First-principles data

According to r2SCAN+D3(BJ), SbAsSe3 (C2/m) has a mean nearest-neighbour distance of Se of 2.581 Å.
At the r2SCAN+D3(BJ) level, Be2PbZnTe4 (P3m1) shows a me* of 0.58 m₀.
At the PBEsol+D3(BJ) level, RbInF2Cl2 (P4/mmm) shows a calculated minimum direct energy gap of 3.605 eV.
At the DFT (PBEsol) level, Ba2TiPbO6 (Fm-3m) shows a VRH Poisson's ratio of 0.258, an aggregate compressional wave velocity VP of 5.925 km/s, a polycrystalline transverse sound velocity of 3.384 km/s and a Debye temperature ΘD from the average sound velocity of 465.1 K.
According to DFT (PBEsol), YInAl2N4 (I-4) (+4.5% biaxial strain in the (001) plane) has a total energy per atom referenced to zero strain of 13.51 meV atom⁻¹ and an average in-plane stress (tensile positive) of 3.001 GPa.
According to BEEF-vdW, Ca3Pd6SnPb2 (Immm) (remark: doubtful: it includes the strain energy of another functional's geometry) has an E_form of -0.58 eV per atom.
According to PET-OMAD-S (machine-learned potential), Cd3Hg2Se2Te3 (R3m) has an elastic constant C44 of 11.69 GPa, a VRH Poisson's ratio of 0.359, an aggregate compressional wave velocity VP of 3.038 km/s, a polycrystalline transverse sound velocity of 1.425 km/s and a Debye temperature ΘD from the average sound velocity of 150.5 K.
According to MACE-MPA-0 (machine-learned potential), VIrCo (P63/mmc) (+1.5% biaxial strain in the (0001) plane) has a lowest q = 0 optical phonon frequency ν_opt (minus sign if imaginary) of 77.55 cm⁻¹.
At the hybrid DFT (HSE06) level, AgSrCO3F (P-6m2) shows a calculated minimum direct energy gap of 3.524 eV.
According to hybrid DFT (HSE06), Si5GeP8 (R-3m) has a B0 of 112 GPa.
At the DFT (r2SCAN) level, YZnPO (P4/nmm) shows a directionally averaged lattice thermal conductivity κL at 300 K of 8.034 W m⁻¹ K⁻¹, a κph(300 K) perpendicular to the c axis of 9.769 W m⁻¹ K⁻¹, a lattice thermal conductivity in the c direction at 300 K of 4.564 W m⁻¹ K⁻¹ and a mean phonon thermal conductivity κph at 300 K, excluding phonon-isotope scattering of 8.158 W m⁻¹ K⁻¹.
At the DFT (PBEsol) level, VRh2Pt (P4/mmm) shows a calculated Eg of 0.00 eV.